When the reaction CHO2* + H2 → HCOOH + H* at a full inhibitor layer of HCOOH (bound by HCOOH → CHO2* + ½ H2; 7.4 per nm²) on bare W(110) (1.48 nm² cell) is calculated with r²SCAN+rVV10, the H–O separation at the saddle point for the bond that forms is 1.33 Å, the interatomic H–H distance at the TS for a bond that breaks is 0.95 Å, the shorter of the two scissile oxygen–tungsten bond distances at the transition state is 2.03 Å, the oxygen–tungsten distance in the transition state for the longer of the two such bonds broken in the reaction is 3.57 Å, the lower bound on ν_imag of the transition state is 774 cm⁻¹ and the ΔZPE‡ relative to the separated reactants is 0.07 eV.
When the reaction F* + Hf(NEtMe)4 → NEtMe* + HfF(NEtMe)3 (Hf(NEtMe)4 = tetrakis(ethylmethylamido)hafnium) on amorphous SiO2 bearing 4.1 fluorine atoms per square nanometer (supercell area of 1.45 nm²) is calculated with r²SCAN+rVV10 (remark: one patch of a glass that a learned potential made; the slab has a lower form), the Bader charge of the reacting Si atom at the transition state is 3.29 e, the Bader charge of the reacting F atom at the transition state is -0.82 e, the Bader charge of the reacting Hf atom at the transition state is 2.47 e and the Bader charge of the reacting N atom at the transition state is -1.49 e.
When trichloro(propyl)silane adsorbed on amorphous HfO2 with 6.7 OH per nm² (1.19 nm² cell) is calculated with transition-state theory on r²SCAN+rVV10 (remark: not checked against measurements; includes a rearrangement of the surface; one patch of a glass that a learned potential made), the Arrhenius activation energy of molecular desorption at 250 °C is 0.84 eV, the log10 of the prefactor of molecular desorption in s⁻¹ at 250 °C is 18.9, the lg(k_des/s⁻¹), molecular desorption, T = 150 °C is 8.9, the lg(k_des/s⁻¹), molecular desorption, T = 250 °C is 10.8, the lg(k_des/s⁻¹), molecular desorption, T = 350 °C is 12.1 and the lg(k_des/s⁻¹), molecular desorption, T = 450 °C is 13.0.
We ran r²SCAN+rVV10 on the reaction Ru(dmbd)(CO)3 → Ru(dmbd)(CO)2* + CO (Ru(dmbd)(CO)3 = tricarbonyl(2,3-dimethylbutadiene)ruthenium) on hydroxylated hexagonal La2O3(0001), with 10.0 OH per nm² (1.20 nm² cell) (remark: this method missed its lab check on barriers; a lower path may exist; the slab has a lower form; the surface has many forms, and lower ones may exist) and found that its activation barrier relative to the adsorbed state is 1.41 eV and its apparent barrier (transition state vs. separated reactants) is 0.57 eV.
We ran ωB97M-V//r²SCAN+rVV10 on the reaction O-[C3H9Si]* + ZnEt2 → O-ZnEt* + [C3H9Si]Et (ZnEt2 = diethylzinc) at a full inhibitor layer of (dimethylamino)trimethylsilane (bound by SiMe3(NMe2) + H* → SiC3H9* + C2H7N; 2.7 per nm²), less one molecule per cell, on amorphous Al2O3 film surface with an areal OH density of 7.2/nm² (supercell area of 1.11 nm²) (remark: not checked against measurements; one patch of a glass that a learned potential made; the slab has a lower form) and found that its apparent barrier (transition state vs. separated reactants) is 1.18 eV, its activation barrier relative to the adsorbed state is 2.47 eV, its adsorbed-product state energy with respect to the isolated reactants is -0.02 eV and its ΔE_rxn (separated reactants → separated products) is 0.63 eV.
When the reaction Ru(EtCp)2 → C14H17Ru* + H* (by C-H scission, on the surface's metal atoms; Ru(EtCp)2 = bis(ethylcyclopentadienyl)ruthenium) at a full inhibitor layer of benzaldehyde (bound by benzaldehyde → benzaldehyde*; 2.2 per nm²), less one molecule per cell, on clean TiN(100) (supercell area of 1.78 nm²) is calculated with rev-vdW-DF2//r²SCAN+rVV10 (remark: not checked against measurements; its electronic state is in doubt; other bonds change too), the adsorbed-product state energy with respect to the isolated reactants is -0.32 eV.
When bis(ethylcyclopentadienyl)ruthenium adsorbed on a full inhibitor layer of butyl(dimethylamino)dimethylsilane (bound by SiMe2(nBu)(NMe2) → SiC8H20N* + ½ H2; 1.3 per nm²) on bare Cu(111) surface (supercell area of 1.48 nm²) is calculated with rev-vdW-DF2//r²SCAN+rVV10 (remark: not checked against measurements), the non-dissociative adsorption energy (negative if bound) is -0.77 eV.
We ran optB88-vdW//r²SCAN+rVV10 on the reaction Ru(C6H6)(chd·H)* + H2 → Ru(chd·H)(H2)* + C6H6 (with the co-reactant's H-H bond parted) on Si(100)-(2×1), with one H on each dimer atom, carrying the product of Si-H* + Ru(C6H6)(chd) → Si-Ru(C6H6)(chd·H)* (supercell area of 1.18 nm²) (remark: not checked against measurements) and found that its ΔE_rxn (separated reactants → separated products) is -0.08 eV.
When the reaction Hf(NO3)4 → HfN4O12* (with its ring open) at a full inhibitor layer of acetylacetone (enol) (bound by Hacac → C5H7O2* + ½ H2; 2.5 per nm²), less one molecule per cell, on bare Ru(0001) surface (supercell area of 1.57 nm²) is calculated with rev-vdW-DF2//r²SCAN+rVV10 (remark: not checked against measurements; other bonds change too; the true top may be higher), the apparent barrier (transition state vs. separated reactants) is -4.20 eV.
When the reaction C4H9S* + H2O → BuSH + OH* at a full inhibitor layer of butanethiol (bound by BuSH + OH* → C4H9S* + H2O; 3.8 per nm²) on disordered RuO2 layer on Ru(0001), with 3.8 OH per nm² (a model of ruthenium's native oxide) (1.57 nm² cell) is calculated with r²SCAN+rVV10 (remark: a structure isn't fully relaxed; one patch of a glass that a learned potential made), the Bader charge of the reacting S atom at the transition state is -0.16 e, the Bader charge of the reacting O atom at the transition state is -1.09 e and the Bader charge of the reacting H atom at the transition state is 0.27 e.
We ran RPBE//r²SCAN+rVV10 on the reaction HfCpCl3 → Hf(C5H5)Cl2* + Cl* (HfCpCl3 = trichloro(cyclopentadienyl)hafnium) on bare TaN(100), cubic phase, distorted (supercell area of 1.54 nm²) (remark: not checked against measurements; a structure isn't fully relaxed; its electronic state is in doubt; the ideal slab's distortion is peculiar to this cell) and found that its energy change from isolated reactants to adsorbed products, surface annealed is -0.89 eV.
We ran transition-state theory on r²SCAN+rVV10 on the reaction Al(iBu)3 → Al(iBu)2* + iBu* (Al(iBu)3 = triisobutylaluminium) at a full inhibitor layer of (dimethylamino)trimethylsilane (bound by SiMe3(NMe2) → SiC5H14N* + ½ H2; 2.0 per nm²), less one molecule per cell, on bare Mo(110) surface (1.54 nm² slab cell, gas phase at 10 Pa) (remark: not checked against measurements; with estimated vibrations) and found that its log10 of the net turnover frequency in s⁻¹ at 150 °C, neglecting competing reactions is 4.2, its log10 of the net turnover frequency in s⁻¹ at 250 °C, neglecting competing reactions is 4.1 and its log10 of the net turnover frequency in s⁻¹ at 350 °C, neglecting competing reactions is 3.9.
We ran optB88-vdW//r²SCAN+rVV10 on Mo(C6H6)2 adsorbed on wurtzite CoO(0001) with 5.7 bridging OH per nm² (a model of cobalt's native oxide) (1.40 nm² cell) (remark: not checked against measurements; a structure isn't fully relaxed; this method nearly closes the oxide's gap) and found that its non-dissociative adsorption energy (negative if bound) is -0.87 eV.